| crystal | symmetry | functional | formation energy [eV/atom] |
|---|---|---|---|
| TiMn3RuP4 | C2/m | r²SCAN+rVV10 | -0.70 |